Within r2SCAN+rVV10, C₆H₁₁Cd₂Cl₅N₂O₃ (space group P1̄, no. 2) is found to have a single-crystal elastic constant C24 of 5.2 GPa, a single-crystal elastic constant C25 of 0.5 GPa, a single-crystal elastic constant C26 of -0.8 GPa, a single-crystal elastic constant C34 of 1.3 GPa, a single-crystal elastic constant C35 of 1.6 GPa and a single-crystal elastic constant C36 of -2.4 GPa.

Within r²SCAN, La₄PdGa₁₂ (space group Im3̄m, no. 229) is found to have a single-crystal elastic constant C11 of 137 GPa, a single-crystal elastic constant C12 of 44.7 GPa and a single-crystal elastic constant C44 of 55.9 GPa.

Within r2SCAN+rVV10, IrSb₃S₆ (space group P2₁/m, no. 11) is found to have a single-crystal elastic constant C44 of 27.6 GPa, a single-crystal elastic constant C55 of 15.4 GPa, a single-crystal elastic constant C66 of 21.9 GPa, a single-crystal elastic constant C15 of 0.0 GPa, a single-crystal elastic constant C25 of 0.6 GPa and a single-crystal elastic constant C35 of 3.7 GPa.

Within r²SCAN, Y6Ru5Ag (space group Immm) is found to have a single-crystal elastic constant C11 of 169 GPa, a single-crystal elastic constant C12 of 69.8 GPa, a single-crystal elastic constant C13 of 90.9 GPa, a single-crystal elastic constant C22 of 184 GPa, a single-crystal elastic constant C23 of 72.3 GPa and a single-crystal elastic constant C33 of 170 GPa.

La₄IrAu₂ (space group C2/m, no. 12) was studied in r²SCAN, where its single-crystal elastic constant C46 equals -1.4 GPa.

Y₃Zn₄In₂ (space group C2/m, no. 12) was studied in r²SCAN, where its single-crystal elastic constant C46 equals -2.0 GPa.

Within r²SCAN, Sc₂ZrN₃ (space group Immm, no. 71) is found to have a single-crystal elastic constant C44 of 173 GPa, a single-crystal elastic constant C55 of 177 GPa and a single-crystal elastic constant C66 of 176 GPa.

Within r²SCAN, LaBS₃ (space group C2/m, no. 12) is found to have a single-crystal elastic constant C46 of 6.2 GPa.